Formula & System & Functional & Remark & Log10 of the uptake rate on TiN(100) over that on Si3N4 (150 °C) & Log10 of the uptake rate on TiN(100) over that on Si3N4 (250 °C) & Log10 of the uptake rate on TiN(100) over that on Si3N4 (350 °C) \\
\hline
clean TiN(100) versus NH$_2$/NH-terminated amorphous Si$_3$N$_4$ (4.3 and 4.3 nm⁻², respectively) & initial uptake of tricarbonyl(2,3-dimethylbutadiene)ruthenium after the inhibitor acetylacetone (enol) (100 Pa; a full layer wherever it stays), 10 Pa precursor partial pressure & transition-state theory on r²SCAN+rVV10 (no better than guessing on published processes) & this method missed its lab check on sticking probabilities; first steps on ideal surfaces, not a film's selectivity; one patch of a glass that a learned potential made; the slab has a lower form; this approach missed its lab check on selectivity; uptake on TiN(100) may be too low & -28.1 & -23.2 & -19.8 \\